DFT results

[r²SCAN+rVV10] Sr2ZnN2(110) [I4/mmm] on a CuInS2(101) [I-42d] substrate: W_sep = 1.44 J m⁻², shortest nearest-neighbor distance across the interface = 2.15 Å, potential step due to the interface dipole = -2.58 eV